Computed values

V_O defect in the interface region of a-Al2O3 on a-In3GaZn2O8, with the Fermi level at the a-In3GaZn2O8 VBM and O2 molecules as reference state, 0.1 Å into a-In3GaZn2O8 from interface 1, bonds to 1 aluminum, 1 gallium and 1 indium
functional: r²SCAN
remark: one site in one model; a lower structure may be missing; not checked against measurements
ΔEf, charge state +2: -0.02 eV

self-trapped holes (a peroxide at charge +2) in amorphous In-Zn oxide (In:Zn = 1:1), on atoms within a few Å of an O site at the top of the valence band, originally bonded to Zn at 1.95 Å, Zn at 1.97 Å, Zn at 2.00 Å, In at 2.23 Å, Fermi level at the conduction band minimum, against the perfect film
functional: DD-PBE0
remark: a learned potential made the glass; not checked against measurements, and a related check on crystals missed; one site in one model
ΔEf (charge +2): 3.43 eV

Cu(cyclo[CCH2CH2CHCHCH2CH2CH])(hfac) adsorbed on Al-terminated θ-CuAl2(001), hfac: hexafluoroacetylacetonate
functional: r2SCAN+rVV10//rev-vdW-DF2
remark: the same calculation in rev-vdW-DF2 missed its lab check; the surface itself rearranges
E_form (ref. Cu(s), CH4(g), H2O(g), HF(g), H2(g)): 16.12 eV

interstitial H near the interface of amorphous Al2O3 on β-Ga2O3(-201), 1.1 Å into the amorphous Al2O3 from interface 2, bonded to 1 O at charge +1, bonded to 1 Ga at charge -1, Fermi level at the VBM of β-Ga2O3, against H2 molecules
functional: r²SCAN
remark: one site in one model; the H stays a proton, with its electrons on the stack's own atoms; not checked against measurements
ΔEf, charge state 0: 1.93 eV